First-principles data

AgCd2InS4 [I-42m], -4.5% biaxial strain in the (001) plane, other dimensions held
functional: PET-OMat-S (machine-learned potential)
remark: without LO-TO splitting
highest optical phonon frequency at Γ: 333 cm-1

tetragonal IrMo2Zn [P4/mmm, no. 123], same cell size and shape as Fe2IrZn
functional: r²SCAN
remark: without LO-TO splitting
highest optical phonon frequency at Γ: 307 cm-1

rhombohedral B2FeO6Y [R-3, no. 148]
functional: HSE
remark: not the ground state; without LO-TO splitting
highest optical phonon frequency at Γ: 1258 cm-1

monoclinic strontium orthoplumbate (Sr2PbO4) [P21/m, no. 11]
functional: GGA-PBEsol
remark: without LO-TO splitting
highest optical phonon frequency at Γ: 631 cm-1